Task: estimate the r²SCAN result for AgSn2Te3 [Immm] (uniaxial strain ε = +2% along [010]).
Answer: unit-cell parameter a 4.347 Å, cell parameter along the b axis 6.280 Å, lattice parameter c 12.99 Å, crystal density 6.820 g/cm³, average nearest-neighbor distance 3.052 Å and shortest Ag–neighbor distance in the first coordination shell 3.007 Å